Simulation summary

At the r²SCAN level, ZrSc7Si (Fmm2, orthorhombic) shows a volume of 23 Å³/atom.